{"formula": "isolated neutral Li–Ga atom pair", "case": "state: lowest found, energy reference: free atoms", "xc": "scalar-relativistic MP2", "remark": "not checked against measurements", "pair potential V(r) at r = 2.2 Å [eV]": -0.409}
{"formula": "an isolated pair of neutral He and Cr atoms", "case": "lowest electronic state found, relative to the separate atoms", "xc": "scalar-relativistic r²SCAN", "remark": "not checked against measurements", "pair potential V(r) at r = 0.6 Å [eV]": 75.97, "pair potential V(r) at r = 0.7 Å [eV]": 47.88, "pair potential V(r) at r = 0.8 Å [eV]": 30.71, "pair potential V(r) at r = 0.9 Å [eV]": 19.78, "pair potential V(r) at r = 1 Å [eV]": 12.76, "pair potential V(r) at r = 1.1 Å [eV]": 8.326}
{"formula": "isolated neutral Li–Cs atom pair", "case": "state: lowest found, energy reference: free atoms", "xc": "scalar-relativistic Hartree-Fock", "remark": "not checked against measurements", "pair potential V(r) at r = 0.1 Å [eV]": 10939.1, "pair potential V(r) at r = 0.125 Å [eV]": 7575.6, "pair potential V(r) at r = 0.15 Å [eV]": 5549.2, "pair potential V(r) at r = 0.2 Å [eV]": 3291.2, "pair potential V(r) at r = 0.25 Å [eV]": 2086.4, "pair potential V(r) at r = 0.3 Å [eV]": 1388.3}
{"formula": "isolated neutral Cr–W atom pair", "case": "state: lowest found, energy reference: free atoms", "xc": "scalar-relativistic MP2", "remark": "not checked against measurements; lacks spin-orbit coupling, which matters here; less sure, as one determinant describes the pair poorly; far from CCSD(T), as second order isn't enough", "pair potential V(r) at r = 1.2 Å [eV]": 32.56, "pair potential V(r) at r = 1.3 Å [eV]": 13.32, "pair potential V(r) at r = 1.6 Å [eV]": -11.01}
{"formula": "an isolated pair of neutral O and Na atoms", "case": "lowest electronic state found, relative to the separate atoms", "xc": "scalar-relativistic PBE0", "remark": "not checked against measurements", "pair potential V(r) at r = 0.7 Å [eV]": 75.71, "pair potential V(r) at r = 0.8 Å [eV]": 46.66, "pair potential V(r) at r = 0.9 Å [eV]": 30.57, "pair potential V(r) at r = 1 Å [eV]": 20.98, "pair potential V(r) at r = 1.1 Å [eV]": 14.22, "pair potential V(r) at r = 1.2 Å [eV]": 8.439}
{"formula": "isolated neutral Na–Hg atom pair", "case": "state: lowest found, energy reference: free atoms", "xc": "scalar-relativistic CCSD(T)", "remark": "not checked against measurements", "pair potential V(r) at r = 2 Å [eV]": 2.709, "pair potential V(r) at r = 2.2 Å [eV]": 1.352, "pair potential V(r) at r = 2.4 Å [eV]": 0.645, "pair potential V(r) at r = 2.6 Å [eV]": 0.280, "pair potential V(r) at r = 2.8 Å [eV]": 0.096, "pair potential V(r) at r = 3 Å [eV]": 0.008}
{"formula": "an isolated pair of neutral Mg and Cs atoms", "case": "lowest electronic state found, relative to the separate atoms", "xc": "scalar-relativistic PBE0", "remark": "not checked against measurements", "pair potential V(r) at r = 1.1 Å [eV]": 88.51, "pair potential V(r) at r = 1.2 Å [eV]": 64.29, "pair potential V(r) at r = 1.3 Å [eV]": 47.30, "pair potential V(r) at r = 1.4 Å [eV]": 34.89, "pair potential V(r) at r = 1.5 Å [eV]": 25.75, "pair potential V(r) at r = 1.6 Å [eV]": 19.05}
{"formula": "isolated neutral In–I atom pair", "case": "state: lowest found, energy reference: free atoms", "xc": "scalar-relativistic ωB97M-V", "remark": "not checked against measurements", "pair potential V(r) at r = 2.4 Å [eV]": -2.847}
{"formula": "isolated neutral O–Mn atom pair", "case": "state: lowest found, energy reference: free atoms", "xc": "scalar-relativistic ωB97M-V", "remark": "not checked against measurements", "pair potential V(r) at r = 0.9 Å [eV]": 35.68, "pair potential V(r) at r = 1 Å [eV]": 19.86, "pair potential V(r) at r = 1.1 Å [eV]": 10.13, "pair potential V(r) at r = 1.2 Å [eV]": 4.183, "pair potential V(r) at r = 1.3 Å [eV]": 0.084, "pair potential V(r) at r = 1.4 Å [eV]": -2.169}
{"formula": "isolated neutral Co–Te atom pair", "case": "state: lowest found, energy reference: free atoms", "xc": "scalar-relativistic ωB97M-V", "remark": "not checked against measurements", "pair potential V(r) at r = 0.7 Å [eV]": 657.2, "pair potential V(r) at r = 0.8 Å [eV]": 403.7, "pair potential V(r) at r = 0.9 Å [eV]": 254.7, "pair potential V(r) at r = 1 Å [eV]": 160.1, "pair potential V(r) at r = 1.1 Å [eV]": 99.84, "pair potential V(r) at r = 1.2 Å [eV]": 63.47}
{"formula": "isolated neutral O–Zr atom pair", "case": "state: lowest found, energy reference: free atoms", "xc": "scalar-relativistic PBE0", "remark": "not checked against measurements", "pair potential V(r) at r = 1 Å [eV]": 35.68, "pair potential V(r) at r = 1.1 Å [eV]": 17.53, "pair potential V(r) at r = 1.2 Å [eV]": 6.657, "pair potential V(r) at r = 1.3 Å [eV]": -0.006, "pair potential V(r) at r = 1.4 Å [eV]": -4.051, "pair potential V(r) at r = 1.5 Å [eV]": -6.398}
{"formula": "isolated neutral Sb–Pb atom pair", "case": "state: lowest found, energy reference: free atoms", "xc": "scalar-relativistic MP2", "remark": "not checked against measurements", "pair potential V(r) at r = 0.9 Å [eV]": 579.9, "pair potential V(r) at r = 1 Å [eV]": 367.4, "pair potential V(r) at r = 1.1 Å [eV]": 234.0}
{"formula": "isolated neutral Fe–Rh atom pair", "case": "state: lowest found, energy reference: free atoms", "xc": "scalar-relativistic r²SCAN", "remark": "not checked against measurements", "pair potential V(r) at r = 1.2 Å [eV]": 36.88, "pair potential V(r) at r = 1.3 Å [eV]": 21.30, "pair potential V(r) at r = 1.4 Å [eV]": 11.93, "pair potential V(r) at r = 1.5 Å [eV]": 5.775, "pair potential V(r) at r = 1.6 Å [eV]": 2.093, "pair potential V(r) at r = 1.8 Å [eV]": -1.751}
{"formula": "isolated neutral Mg–Tl atom pair", "case": "state: lowest found, energy reference: free atoms", "xc": "scalar-relativistic ωB97M-V", "remark": "not checked against measurements; lacks spin-orbit coupling, which matters here", "pair potential V(r) at r = 2.6 Å [eV]": 0.032, "pair potential V(r) at r = 2.8 Å [eV]": -0.171}
{"formula": "isolated neutral Ag–Ta atom pair", "case": "state: lowest found, energy reference: free atoms", "xc": "scalar-relativistic MP2", "remark": "not checked against measurements", "pair potential V(r) at r = 0.9 Å [eV]": 394.8, "pair potential V(r) at r = 1 Å [eV]": 240.2}
{"formula": "isolated neutral Rh–Os atom pair", "case": "state: lowest found, energy reference: free atoms", "xc": "scalar-relativistic ωB97M-V", "remark": "not checked against measurements", "pair potential V(r) at r = 0.9 Å [eV]": 399.7, "pair potential V(r) at r = 1 Å [eV]": 238.7}
{"formula": "an isolated pair of neutral Al and Au atoms", "case": "lowest electronic state found, relative to the separate atoms", "xc": "scalar-relativistic CCSD(T)", "remark": "not checked against measurements", "pair potential V(r) at r = 2 Å [eV]": -2.420}
{"formula": "isolated neutral S–Y atom pair", "case": "state: lowest found, energy reference: free atoms", "xc": "scalar-relativistic MP2", "remark": "not checked against measurements", "pair potential V(r) at r = 0.5 Å [eV]": 1205.4, "pair potential V(r) at r = 0.6 Å [eV]": 685.2, "pair potential V(r) at r = 0.7 Å [eV]": 426.5, "pair potential V(r) at r = 0.8 Å [eV]": 279.4, "pair potential V(r) at r = 0.9 Å [eV]": 184.8, "pair potential V(r) at r = 1 Å [eV]": 121.0}
{"formula": "isolated neutral P–Ga atom pair", "case": "state: lowest found, energy reference: free atoms", "xc": "scalar-relativistic LDA", "remark": "not checked against measurements", "pair potential V(r) at r = 0.5 Å [eV]": 906.1, "pair potential V(r) at r = 0.6 Å [eV]": 512.1, "pair potential V(r) at r = 0.7 Å [eV]": 286.5, "pair potential V(r) at r = 0.8 Å [eV]": 166.4, "pair potential V(r) at r = 0.9 Å [eV]": 101.2, "pair potential V(r) at r = 1 Å [eV]": 63.81}
{"formula": "an isolated pair of neutral Mo and Sb atoms", "case": "lowest electronic state found, relative to the separate atoms", "xc": "scalar-relativistic CCSD(T)", "remark": "not checked against measurements", "pair potential V(r) at r = 0.35 Å [eV]": 8416.8, "pair potential V(r) at r = 0.4 Å [eV]": 5775.3, "pair potential V(r) at r = 0.45 Å [eV]": 4143.4, "pair potential V(r) at r = 0.5 Å [eV]": 3078.5, "pair potential V(r) at r = 0.6 Å [eV]": 1772.3, "pair potential V(r) at r = 0.7 Å [eV]": 1028.2}
{"formula": "isolated neutral In–Ta atom pair", "case": "state: lowest found, energy reference: free atoms", "xc": "scalar-relativistic Hartree-Fock", "remark": "not checked against measurements", "pair potential V(r) at r = 0.4 Å [eV]": 7969.1, "pair potential V(r) at r = 0.45 Å [eV]": 5488.8, "pair potential V(r) at r = 0.5 Å [eV]": 3887.9, "pair potential V(r) at r = 0.6 Å [eV]": 2107.3, "pair potential V(r) at r = 0.7 Å [eV]": 1209.2, "pair potential V(r) at r = 0.8 Å [eV]": 711.0}
{"formula": "isolated neutral B–Tl atom pair", "case": "state: lowest found, energy reference: free atoms", "xc": "scalar-relativistic Hartree-Fock", "remark": "not checked against measurements", "pair potential V(r) at r = 0.5 Å [eV]": 677.3, "pair potential V(r) at r = 0.6 Å [eV]": 392.1, "pair potential V(r) at r = 0.7 Å [eV]": 230.5}
{"formula": "isolated neutral Mn–Kr atom pair", "case": "state: lowest found, energy reference: free atoms", "xc": "scalar-relativistic MP2", "remark": "not checked against measurements; less sure, as one determinant describes the pair poorly", "pair potential V(r) at r = 1.5 Å [eV]": 16.71}
{"formula": "isolated neutral Rb–Ta atom pair", "case": "state: lowest found, energy reference: free atoms", "xc": "scalar-relativistic ωB97M-V", "remark": "not checked against measurements; lacks spin-orbit coupling, which matters here", "pair potential V(r) at r = 1.8 Å [eV]": 9.320, "pair potential V(r) at r = 2 Å [eV]": 4.357, "pair potential V(r) at r = 2.2 Å [eV]": 2.094, "pair potential V(r) at r = 2.4 Å [eV]": 0.918, "pair potential V(r) at r = 2.6 Å [eV]": 0.188, "pair potential V(r) at r = 2.8 Å [eV]": -0.234}